| compound | symmetry | system | theory | remark | result |
|---|---|---|---|---|---|
| F6HfMn | Fm-3m | point defect Y(Hf), 1 out of 4 | r2SCAN50 | doubtful: the run may have ended in a false, metastable or unconverged electronic or spin state | calculated maximum bandgap in the neighbourhood of the Fermi energy 6.356 eV |
| Mg2Pd5Au5 | C2/m | neutral Au vacancy (next to 2 Au, 4 Mg and 6 Pd), 36-atom cell, from the pure elements | PBEsol | - | defect formation energy 1.61 eV |
| BiNiTe | P3m1 | - | PBEsol | without LO-TO splitting | top zone-centre optical mode 214 cm-1 |
| Al2KNaSi2 | P4mm | neutral point defect V(Al), 48 atoms per supercell | PBEsol | - | calculated energy of the lowest unoccupied state relative to the highest occupied state 0.000 eV |